| Compound | Symmetry | Case | Method | Remark | Shortest Ir–Ir bond length at peak stress among bonds present in the unstrained crystal [Å] | Largest separation of initially neighboring iridium atoms at the highest stress reached [Å] |
|---|---|---|---|---|---|---|
| Ir | Fm-3m | in hydrostatic tension | r2SCAN meta-GGA | past the first instability in r2SCAN | 3.1 | 3.10 |